| crystal | symmetry | case | functional | result |
|---|---|---|---|---|
| L12 SnPt3 | Pm-3m | start: HSE06 | G0W0 from HSE06 with spin-orbit coupling | energy margin of the class assignment at the G0W0 level 0.79 eV |
| HgGeSb2 | I-42d | start: HSE06 | G0W0 from HSE06 with spin-orbit coupling | energy margin of the class assignment at the G0W0 level 0.13 eV; signed inversion gap at the G0W0 level (negative when bands are inverted) -0.88 eV; lasting inversion energy from one-shot GW -0.13 eV |
| BiZnNa | F-43m | start: HSE06 | G0W0 from HSE06 with spin-orbit coupling | energy margin of the class assignment at the G0W0 level 1.40 eV; signed inversion gap at the G0W0 level (negative when bands are inverted) -1.40 eV; lasting inversion energy from one-shot GW -1.40 eV |
| Hg4NaSbTe3 | P-43m | start: HSE06 | G0W0 from HSE06 with spin-orbit coupling | energy margin of the class assignment at the G0W0 level 0.65 eV; signed inversion gap at the G0W0 level (negative when bands are inverted) -0.65 eV; lasting inversion energy from one-shot GW -0.65 eV |
| Sn2TeS | R-3m | start: HSE06 | G0W0 from HSE06 with spin-orbit coupling | energy margin of the class assignment at the G0W0 level 0.20 eV; signed inversion gap at the G0W0 level (negative when bands are inverted) 0.20 eV; lasting inversion energy from one-shot GW 0.20 eV |
| SnLa2S | R-3m | start: HSE06 | G0W0 from HSE06 with spin-orbit coupling | energy margin of the class assignment at the G0W0 level 0.12 eV |
| InGeSb | Pnma | start: HSE06 | G0W0 from HSE06 with spin-orbit coupling | energy margin of the class assignment at the G0W0 level 0.48 eV; signed inversion gap at the G0W0 level (negative when bands are inverted) -0.48 eV; lasting inversion energy from one-shot GW -0.48 eV |
| InIrSr | P4/nmm | start: r²SCAN | G0W0's levels and their symmetry (from r2SCAN, with HSE06's spin-orbit coupling) | energy margin of the class assignment at the G0W0 level 0.32 eV; signed inversion gap at the G0W0 level (negative when bands are inverted) 0.32 eV |